| Compound | Case | Theory | Remark | Result |
|---|---|---|---|---|
| In-Ga-O in the amorphous phase (In:Ga at. ratio 1:5) | Ga atom (bonded to 5 O; 3.87 Å from the defect) at interstitial H (charge -1; as H on metal; nearest metals Ga at 1.6 Å, In at 2.1 Å, Ga at 3.0 Å, Ga at 3.0 Å and Ga at 3.3 Å) | HSE06 on r2SCAN geometries | such values missed their lab check; a learned potential made the glass; usually not the lowest form at this charge | quadrupole interaction constant C_Q of the ⁷¹Ga nucleus 13.9 MHz |
| amorphous In-Ga-Zn oxide (In:Ga:Zn = 2:3:1) | Ga atom (bonded to 4 O; 2.53 Å from the defect) at interstitial H (charge -1; as H on metal; nearest metals Ga at 1.5 Å, Ga at 2.5 Å, Ga at 2.7 Å, In at 2.9 Å and In at 3.2 Å) | HSE06 on r2SCAN geometries | such values missed their lab check; a learned potential made the glass; usually not the lowest form at this charge | quadrupole interaction constant C_Q of the ⁷¹Ga nucleus -23.5 MHz |
| Ga-Zn-O in the amorphous phase (Ga:Zn at. ratio 1:1) | Ga atom (with a share of the trapped electrons; neighbours O at 1.87, 1.90 and 1.93 Å; nearest metal Zn at 2.43 Å; 4.28 Å from the defect) at an O vacancy holding one H (charge -1; as H on metal; the missing O was bonded to 1 Ga and 3 Zn; nearest metals Zn at 1.7 Å, Zn at 1.9 Å, Ga at 2.2 Å, Zn at 2.6 Å and Ga at 3.2 Å) | DFT (r2SCAN) | such values missed their lab check; a learned potential made the glass; metals trap two of the electrons | quadrupole interaction constant C_Q of the ⁷¹Ga nucleus -22.6 MHz; quadrupole asymmetry parameter η 0.49 |
| amorphous multicomponent oxide with In, Ga and Zn cations in a mole ratio of 3:1:1 | Ga atom (bonded to 4 O; 3.31 Å from the defect) at an O vacancy holding two H (charge 0; as two H on metals; the missing O was bonded to 4 In; nearest metals In at 2.1 Å, In at 2.2 Å, In at 2.4 Å, In at 2.6 Å and In at 3.8 Å) | DFT (r2SCAN) | such values missed their lab check; a learned potential made the glass; the structure isn't a minimum in HSE06; the sign means little, as η is near 1 | quadrupole interaction constant C_Q of the ⁷¹Ga nucleus 13.0 MHz; quadrupole asymmetry parameter η 0.90 |
| amorphous InGaZnO<sub>4</sub> quenched at 3 K/ps | Ga atom (bonded to 4 O; 2.75 Å from the defect) at an O vacancy holding two H (charge 0; as two H on metals; the missing O was bonded to 2 In and 2 Zn; nearest metals In at 2.0 Å, Zn at 2.0 Å, Zn at 2.2 Å, In at 2.7 Å and Ga at 3.3 Å) | HSE06 on r2SCAN geometries | such values missed their lab check; a learned potential made the glass | quadrupole interaction constant C_Q of the ⁷¹Ga nucleus -22.2 MHz |
| In-Ga-O in the amorphous phase (In:Ga at. ratio 1:2) | Ga atom (bonded to 6 O; 3.85 Å from the defect) at an O vacancy holding one H (charge -1; as H on metal; the missing O was bonded to 2 In and 1 Ga; nearest metals In at 1.6 Å, Ga at 1.8 Å, In at 2.5 Å, Ga at 3.1 Å and Ga at 3.3 Å) | HSE06 on r2SCAN geometries | such values missed their lab check; a learned potential made the glass; metals trap two of the electrons, and in HSE06 such forms are almost never as stable as charge +1 | quadrupole interaction constant C_Q of the ⁷¹Ga nucleus 15.9 MHz |
| amorphous In-Ga-Zn oxide (In:Ga:Zn = 1:4:1) | Ga atom (neighbours O at 1.83, 1.85 and 1.86 Å; H at 1.71 Å; nearest metal In at 3.04 Å; 1.71 Å from the defect) at an O vacancy holding one H (charge +1; as H on metal; the missing O was bonded to 2 Ga and 1 Zn; nearest metals Ga at 1.9 Å, Ga at 1.9 Å, Zn at 2.3 Å, Zn at 3.6 Å and Zn at 3.7 Å) | LAK on r2SCAN geometries | such values missed their lab check; a learned potential made the glass | quadrupole interaction constant C_Q of the ⁷¹Ga nucleus 12.5 MHz; quadrupole asymmetry parameter η 0.74 |
| Ga-Zn-O in the amorphous phase (Ga:Zn at. ratio 5:1) | Ga atom (bonded to 5 O at 1.87 to 2.14 Å), pristine, quenched model 7 | DFT (r2SCAN) | such values missed their lab check; a learned potential made the glass | quadrupole interaction constant C_Q of the ⁷¹Ga nucleus -10.1 MHz; quadrupole asymmetry parameter η 0.31 |
| amorphous In-Ga-Zn oxide (In:Ga:Zn = 2:1:3) | Ga atom (bonded to 4 O; 3.24 Å from the defect) at interstitial H (charge +1; as a hydroxyl; nearest metals In at 2.7 Å, In at 2.8 Å, Zn at 2.8 Å, Zn at 2.8 Å and Ga at 3.1 Å) | DFT (r2SCAN) | such values missed their lab check; a learned potential made the glass; includes a lasting rearrangement of the glass | quadrupole interaction constant C_Q of the ⁷¹Ga nucleus -16.2 MHz; quadrupole asymmetry parameter η 0.40 |
| In-Ga-O in the amorphous phase (In:Ga at. ratio 2:1) | Ga atom (bonded to 4 O; 3.10 Å from the defect) at an O vacancy with one H 4.1 Å away (charge -1; as H on metal; the missing O was bonded to 1 In and 2 Ga; the metals nearest to the vacant site are In at 1.6 Å, In at 1.6 Å, In at 2.9 Å, In at 3.2 Å and Ga at 3.5 Å) | LAK on r2SCAN geometries | such values missed their lab check; a learned potential made the glass; metals trap two of the electrons, and in HSE06 such forms are almost never as stable as charge +1 | quadrupole interaction constant C_Q of the ⁷¹Ga nucleus 15.8 MHz |
| Ga-Zn-O in the amorphous phase (Ga:Zn at. ratio 2:1) | Ga atom (bonded to 5 O at 1.84 to 2.07 Å), pristine, quenched model 8 | HSE06 on r2SCAN geometries | such values missed their lab check; a learned potential made the glass | quadrupole interaction constant C_Q of the ⁷¹Ga nucleus -8.3 MHz |
| Ga<sub>2</sub>O<sub>3</sub> in the amorphous state | Ga atom (bonded to 5 O; to 6 O without the defect; 3.26 Å from the defect) at interstitial H (charge -1; as a hydroxyl; nearest metals Ga at 2.5 Å, Ga at 2.5 Å, Ga at 2.7 Å, Ga at 2.9 Å and Ga at 3.1 Å) | DFT (r2SCAN) | such values missed their lab check; a learned potential made the glass; metals trap two of the electrons | quadrupole interaction constant C_Q of the ⁷¹Ga nucleus -6.6 MHz; quadrupole asymmetry parameter η 0.70 |
| amorphous multicomponent oxide with In, Ga and Zn cations in a mole ratio of 1:1:4 | Ga atom (bonded to 4 O; 3.66 Å from the defect) at interstitial H (charge -1; as a hydroxyl; nearest metals Zn at 2.4 Å, Ga at 2.6 Å, Zn at 2.6 Å, Ga at 2.7 Å and Zn at 2.8 Å) | LAK on r2SCAN geometries | such values missed their lab check; a learned potential made the glass; the structure isn't a minimum in HSE06; it may ionize in a larger cell; metals trap two of the electrons, and in HSE06 such forms are almost never as stable as charge +1; includes a lasting rearrangement of the glass | quadrupole interaction constant C_Q of the ⁷¹Ga nucleus 10.0 MHz |
| amorphous multicomponent oxide with In, Ga and Zn cations in a mole ratio of 3:2:1 | Ga atom (bonded to 4 O; 3.77 Å from the defect) at an O vacancy holding one H (charge +1; as H on metal; the missing O was bonded to 1 In, 1 Ga and 1 Zn; nearest metals Ga at 1.8 Å, Zn at 1.9 Å, In at 2.3 Å, Ga at 3.2 Å and Ga at 3.5 Å) | HSE06 on r2SCAN geometries | such values missed their lab check; a learned potential made the glass | quadrupole interaction constant C_Q of the ⁷¹Ga nucleus -19.0 MHz |
| Ga-Zn-O in the amorphous phase (Ga:Zn at. ratio 1:5) | Ga atom (with a share of the trapped electrons; neighbours O at 1.85, 1.93 and 1.96 Å; nearest metal Ga at 2.58 Å; 1.58 Å from the defect) at an O vacancy holding one H (charge -1; as H on metal; the missing O was bonded to 2 Ga and 1 Zn; nearest metals Ga at 1.4 Å, Ga at 1.6 Å, Zn at 1.7 Å, Zn at 3.2 Å and Zn at 3.3 Å) | LAK on r2SCAN geometries | such values missed their lab check; a learned potential made the glass; it may ionize in a larger cell; metals trap two of the electrons, and in HSE06 such forms are almost never as stable as charge +1 | quadrupole interaction constant C_Q of the ⁷¹Ga nucleus -29.6 MHz; quadrupole asymmetry parameter η 0.33 |
| In-Ga-O in the amorphous phase (In:Ga at. ratio 1:1) | Ga atom (bonded to 5 O; to 4 O without the defect; 3.98 Å from the defect) at an O vacancy (charge +2; the missing O was bonded to 1 In and 2 Ga; nearest metals Ga at 1.7 Å, Ga at 1.8 Å, In at 2.1 Å, Ga at 2.9 Å and Ga at 3.2 Å) | LAK on r2SCAN geometries | such values missed their lab check; a learned potential made the glass; includes a lasting rearrangement of the glass; the sign means little, as η is near 1 | quadrupole interaction constant C_Q of the ⁷¹Ga nucleus 12.1 MHz |
| amorphous multicomponent oxide with In, Ga and Zn cations in a mole ratio of 1:2:1 | Ga atom (bonded to 4 O at 1.81 to 1.89 Å), pristine, quenched model 6 | DFT (r2SCAN) | such values missed their lab check; a learned potential made the glass | quadrupole interaction constant C_Q of the ⁷¹Ga nucleus 14.4 MHz; quadrupole asymmetry parameter η 0.41 |
| amorphous multicomponent oxide with In, Ga and Zn cations in a mole ratio of 1:3:2 | Ga atom (bonded to 4 O; 3.74 Å from the defect) at an O vacancy (charge +2; the missing O was bonded to 2 Ga and 1 Zn; nearest metals Ga at 1.9 Å, Zn at 2.1 Å, Ga at 2.6 Å, Ga at 3.2 Å and Zn at 3.3 Å) | HSE06 on r2SCAN geometries | such values missed their lab check; a learned potential made the glass | quadrupole interaction constant C_Q of the ⁷¹Ga nucleus 18.3 MHz |
| amorphous multicomponent oxide with In, Ga and Zn cations in a mole ratio of 2:1:2 | Ga atom (bonded to 5 O at 1.83 to 2.16 Å), pristine, quenched model 7 | DFT (r2SCAN) | such values missed their lab check; a learned potential made the glass | quadrupole interaction constant C_Q of the ⁷¹Ga nucleus 21.8 MHz; quadrupole asymmetry parameter η 0.66 |
| amorphous Ga-Zn oxide (Ga:Zn = 1:2) | Ga atom (bonded to 4 O at 1.83 to 1.85 Å), defect-free, quenched sample 7 | HSE06 on r2SCAN geometries | such values missed their lab check; a learned potential made the glass | quadrupole interaction constant C_Q of the ⁷¹Ga nucleus 4.7 MHz |
| In-Ga-O in the amorphous phase (In:Ga at. ratio 3:1) | Ga atom (bonded to 5 O at 1.95 to 2.04 Å), pristine, quenched model 5 | HSE06 on r2SCAN geometries | such values missed their lab check; a learned potential made the glass | quadrupole interaction constant C_Q of the ⁷¹Ga nucleus 15.9 MHz |